DFT results

## clean cubic TaN(100) in a distorted geometry, surface Ta atom (bonded to 4 N, and to Cl of the adsorbate; 0.7 Å below the adsorbate-free surface's top heavy atom) beside reacted SiCl2 (split into ClSi (on N and Ta) and Cl (on Ta)), coverage 0.65 × 10¹⁴ cm⁻²
r2SCAN+rVV10 results
remark: the thin slab distorts; the surface is metastable, as it has a lower form; includes a rearrangement of the slab; other products may be lower
shortest Ta–N bond length: 2.17 Å
distance from Ta to its farthest bonded N neighbor: 2.33 Å
Ta–Cl(ads) bond length: 2.62 Å